DFT results

AlH$_{2}$(N(CH$_{3}$)$_{3}$) on the (111) surface of nickel by rev-vdW-DF2 (remark: this method missed its lab check) → formation energy (against Al(s), CH4(g), NH3(g) and H2(g)) -0.04 eV
O vacancy near the interface of SiO$_{2}$ on the polar faces of GaN, 3.6 Å into the amorphous SiO2 from interface 1, the Ga face, (0001), of GaN against SiO2, at a site bonded to 2 Si, Fermi level at the VBM of GaN, against O2 molecules by HISS (remark: one site in one model; not checked against measurements) → formation energy (charge 0) 6.51 eV
oxygen vacancy occupied by one hydrogen atom in low-density amorphous InGaZnO$_{4}$ (ρ = 4.75 g/cm³), mean over sites, Fermi level at the conduction band minimum, against ½O2 and ½H2 by HSE06 (relaxed in HSE06) (remark: a learned potential made the glass; not checked against measurements) → formation energy (charge +1) 3.34 eV
CHC on Co/Si-terminated CoSi(100) with 15.4 preadsorbed Si atoms per nm², 1.17 nm² cell by optB88-vdW//rev-vdW-DF2 (remark: the same calculation in rev-vdW-DF2 missed its lab check on clean surfaces; the surface itself rearranges) → formation energy (against CH4(g) and H2(g)) 2.57 eV, change in adsorption energy from the clean surface (positive if weaker) -0.65 eV
CH3CH2C(O)CCHCHC(ads) on Co(0001) by optB88-vdW//rev-vdW-DF2 (remark: the same calculation in rev-vdW-DF2 missed its lab check) → formation energy (against CH4(g), H2O(g) and H2(g)) 6.70 eV
self-trapped holes (a peroxide at charge +2) in amorphous In2O3, on atoms within a few Å of an O site at the top of the valence band, originally bonded to In at 2.06 Å, In at 2.10 Å, In at 2.12 Å, Fermi level at the conduction band minimum, against the perfect film by HSE06 (relaxed in HSE06) (remark: a learned potential made the glass; not checked against measurements, and a related check on crystals missed; one site in one model; includes a lasting rearrangement of the glass) → formation energy (charge +2) 2.07 eV, formation energy (charge +1) 1.04 eV
Ti(CH3CH(CH3)O) adsorbed on Si-terminated C54-TiSi2(111) by optB88-vdW//rev-vdW-DF2 (remark: the same calculation in rev-vdW-DF2 missed its lab check) → formation energy (against Ti(s), CH4(g), H2O(g) and H2(g)) -0.31 eV
SiHCl$_{2}$* on the Si-terminated hexagonal MoSi$_{2}$(10$\bar{1}$1) surface by r2SCAN+rVV10//rev-vdW-DF2 (remark: the same calculation in rev-vdW-DF2 missed its lab check; some starts fell apart, so it may be short-lived) → formation energy (against HCl(g), SiH4(g) and H2(g)) -2.35 eV
O vacancy near the amorphous Al$_{2}$O$_{3}$/β-Ga$_{2}$O$_{3}$($\bar{2}$01) interface, 0.8 Å into the β-Ga2O3 from interface 2, at a site bonded to 3 Ga, Fermi level at the VBM of β-Ga2O3, against O2 molecules by DFT-HSE06 (remark: one site in one model; not checked against measurements) → formation energy (charge +1) 1.77 eV, formation energy (charge 0) 4.48 eV
TiH(N(CH3)2)2Cl adsorbed on Al-terminated γ-TiAl(110) by optB88-vdW//rev-vdW-DF2 (remark: the same calculation in rev-vdW-DF2 missed its lab check) → formation energy (against Ti(s), CH4(g), NH3(g), HCl(g) and H2(g)) -1.47 eV
atomic N adsorbed on Ru(0001) precovered with 9.8 CH per nm², 1.02 nm² cell by rev-vdW-DF2 (remark: this method missed its lab check on clean surfaces) → formation energy (against NH3(g) and H2(g)) 0.36 eV, change in adsorption energy from the clean surface (positive if weaker) 0.73 eV
amorphous indium zinc oxide (In:Zn = 2:1 in atomic ratio) with interstitial chlorine, at a site where it rests at charge -1 as a chloride ion, with Cl bonded to Zn at 2.60 Å, In at 2.62 Å, In at 2.86 Å, Fermi level at the conduction band minimum, against ½Cl2 by DFT-r2SCAN (remark: a learned potential made the glass; not checked against measurements; one site in one model; includes a lasting rearrangement of the glass) → formation energy (charge -1) -1.19 eV
cyclo-C(CC)CCHCHCH/NiAl(110) (Al/Ni termination) by RPBE//rev-vdW-DF2 (remark: the same calculation in rev-vdW-DF2 missed its lab check) → formation energy (against CH4(g) and H2(g)) 11.63 eV
Cl on O's site in amorphous In-Ga-Zn oxide (In:Ga:Zn = 1:1:4), at an O site originally bonded to Zn at 1.97 Å, Zn at 1.97 Å, In at 2.08 Å, In at 2.48 Å, Fermi level at the conduction band minimum, against ½Cl2 and ½O2 by DFT-r2SCAN (remark: a learned potential made the glass; not checked against measurements; one site in one model; in a larger cell the conduction band may take its electrons; includes a lasting rearrangement of the glass) → formation energy (charge -1) 3.39 eV
CH2CCCH2CHC adsorbed on Ir(211) by r2SCAN+rVV10//rev-vdW-DF2 (remark: the same calculation in rev-vdW-DF2 missed its lab check) → formation energy (against CH4(g) and H2(g)) 5.25 eV
interstitial H in the near-interface region of the Al$_{2}$O$_{3}$/GaN(0001) system, 3.7 Å into the amorphous Al2O3 from interface 1, the Ga face, (0001), of GaN against Al2O3, bonded to 1 O at charge +1, bonded to 2 Al at charge -1, Fermi level at the VBM of GaN, against H2 molecules by HISS (remark: one site in one model; its depth differs with its charge; not checked against measurements) → formation energy (charge +1) -2.62 eV